Calculations on 4H-SiC (space group P6₃mc) in which Cd replaces 2.78% of the Si atoms (1.3×10²¹ cm⁻³) (periodic neutral impurity centers of 3m symmetry, hexagonal site with a first shell of 4 C, pristine r2SCAN lattice vectors, non-SOC calculation) with TASK on r2SCAN geometries (remark: not checked against measurements; another form is close in energy, and other methods may prefer it; one dopant per cell can't show mixed charge states) yield a no. of free carriers per dopant (host conduction or valence band) of 0.00.

With HSE06 on r2SCAN geometries, we obtain for InAlP2 in the P-4m2 structure with 6.25% substitution of Al by Sn (6.8×10²⁰ cm⁻³) (chemically ordered alloy, periodic neutral impurities, r2SCAN lattice of the undoped host, spin-orbit coupling neglected) (remark: not checked against measurements; one dopant per cell can't show mixed charge states) a no. of free carriers per dopant (host conduction or valence band) of 0.00.

With LAK on r2SCAN geometries, we obtain for Zn2SnO4 (P4122) containing 7.7×10²⁰ cm⁻³ substitutional Ce on Sn sites (6.25% site fraction) (neutral dopants in a periodic supercell, undoped r2SCAN lattice parameters, without SOC) (remark: not checked against measurements) a no. of free carriers per dopant (host conduction or valence band) of 0.00.

Calculations on GaSb (F-43m) with Sc on 3.12% of the Ga sites (5.5×10²⁰ cm⁻³) (periodic array of neutral dopants, at the undoped r2SCAN+rVV10 lattice, no spin-orbit coupling) with TASK on r2SCAN geometries (remark: not checked against measurements) yield a no. of free carriers per dopant (host conduction or valence band) of 0.00.